Computed values

MgAl2O4 spinel (space group Fd-3m) by GGA-PBEsol => formation energy -3.04 eV/atom; vs experiment: formation enthalpy -2299.1 kJ/mol (298.15 K, oxide melt solution calorimetry)
Ac₂B₄Rh₅ (space group #69) by r2SCAN meta-GGA => formation energy -0.69 eV/atom